Formula	Space group	Case	Functional	Remark	Result
Hf4AuC2S	P-6m2	-	r²SCAN	-	density of states within about 0.4 eV of the Fermi level 0.408 states/eV per atom
ditantalum silicide	I4/mcm	Sn-for-Si substitution (Sn_Si), 1 in 8	r2SCAN-L	-	density of states within about 0.4 eV of the Fermi level 0.599 states/eV per atom
ScPd14Zn	P4/mmm	Au substituting for Pd (site 2 of 5), 7.14% Au	r²SCAN	-	density of states within about 0.4 eV of the Fermi level 0.917 states/eV per atom
VCr7Fe	Fmm2	-	PBEsol	-	density of states within about 0.4 eV of the Fermi level 1.016 states/eV per atom; spin polarisation near the Fermi level 11.61 %; largest spin moment on one atom 0.576 μB; energy of mixing from VCr8 and VFe8 in the I4/mmm structure 44.67 meV/atom
Y4PtGa12	Im-3m	Sn-for-Ga substitution (Sn_Ga) (12-fold site), 1 in 24	r2SCAN+SOC	doubtful	density of states within about 0.4 eV of the Fermi level 0.275 states/eV per atom
NbWCo6	P-6m2	-	BEEF-vdW	-	density of states within about 0.4 eV of the Fermi level 0.924 states/eV per atom
Ba2RhBiN	P4/mmm	-	r²SCAN	-	density of states within about 0.4 eV of the Fermi level 0.402 states/eV per atom
Ba2MgCu2	P4/mbm	-	N12	-	density of states within about 0.4 eV of the Fermi level 0.677 states/eV per atom